With PBE linear response, mean field, we obtain for MnPtSb in F-43m (transition: Curie) a mean-field Curie temperature from linear-response theory of 964 K.
With PBE linear response, mean field, we obtain for tetragonal Fe<sub>2</sub>AlB<sub>2</sub> in P4/mbm (transition: Curie) a mean-field Curie temperature from linear-response theory of 827 K.